Q: What does PBE0-D3(BJ)//ωB97X-D3(BJ) give for the gas-phase dissociation TaCl(OMe) → TaCl + OCH3 (remark: not checked against measurements; a ground state's spin is unsure)?
A: The bond cleavage energy at 0 K is 5.35 eV.

Q: What does CCSD(T)//ωB97X-D3(BJ) give for the unimolecular gas-phase decomposition of Ta(OH)$_{4}$ to Ta(OH)$_{3}$ + OH (remark: not checked against measurements)?
A: The bond cleavage energy at 0 K is 4.32 eV.

Task: estimate the r2SCAN-D4//ωB97X-D3(BJ) result for the gas-phase dissociation GeH3(SMe) → GeH3 + SMe (remark: not checked against measurements).
Answer: bond cleavage energy at 0 K 3.01 eV

Task: estimate the PBE0-D3(BJ)//ωB97X-D3(BJ) result for the gas-phase dissociation W(NH2) → W + NH2 (remark: not checked against measurements; includes a large, rough spin-orbit shift; a ground state's spin is unsure).
Answer: bond cleavage energy at 0 K 3.46 eV

Task: estimate the CCSD(T)//ωB97X-D3(BJ) result for the gas-phase dissociation AlMe(PH3) → AlMe + PH3 (remark: not checked against measurements).
Answer: bond cleavage energy at 0 K 0.09 eV

Task: estimate the PBE0-D3(BJ)//ωB97X-D3(BJ) result for the dissociation of N$_{2}$H into N$_{2}$ and H in the gas phase (parent molecule: diazenyl radical) (remark: not checked against measurements; the neutral has a lower form).
Answer: bond cleavage energy at 0 K -0.10 eV

Q: What does PBE0-D3(BJ)//ωB97X-D3(BJ) give for the dissociation of SO$_{2}$Cl into SOCl and O in the gas phase (remark: not checked against measurements)?
A: The bond cleavage energy at 0 K is 3.63 eV.

Task: estimate the B2GP-PLYP-D3(BJ)//ωB97X-D3(BJ) result for the gas-phase dissociation Hguan → guan + H (parent molecule: N,N'-diisopropyl-N'',N''-dimethylguanidine, guan: the neutral radical of the N,N'-diisopropyl-2-dimethylamidoguanidinato ligand) (remark: not checked against measurements).
Answer: bond cleavage energy at 0 K 4.15 eV